Calculated properties

According to SCAN, the (0 1 0) surface plane of mohite (Cu₂SnS₃) (slab thickness = 5.7 Å) (remark: doubtful: it includes the strain energy of another functional's geometry) has a surface formation energy of 0.5 J/m2.